First-principles data

[DFT (r2SCAN)] Ba₈Pb₂Sn₃Sb₃O₂₄ [#221], wavelength: 555, thickness: 200: redness a* = 1, yellowness b* = 6, chroma C* = 6, share of sunlight that a flat surface absorbs = 84 %, transmittance of daylight through a film 200 nm thick = 5 %, width of the hyperbolic range of photon energy = 0.00 eV